Calculated properties

Heusler AuAgZn₂ / PBE / density of states within about 0.2 eV of the Fermi energy 0.245 states/eV per atom / mean magnitude of the group velocity on the Fermi surface 14.11 10⁵ m/s
hexagonal WReSe₄ [P6̄m2, hexagonal] / PBE / density of states within about 0.2 eV of the Fermi energy 0.554 states/eV per atom
rock-salt InSb [Fm3̄m, cubic], +0.5% isotropic strain within the (001) plane / LDA / density of states within about 0.2 eV of the Fermi energy 0.595 states/eV per atom / mean magnitude of the group velocity on the Fermi surface 10.45 10⁵ m/s / ΔE vs. the undeformed cell 0.309 meV atom⁻¹ / mean biaxial stress (tension positive) 0.673 GPa
tetragonal NbZrC₂ [P4/mmm, tetragonal] / r2SCAN / density of states within about 0.2 eV of the Fermi energy 0.297 states/eV per atom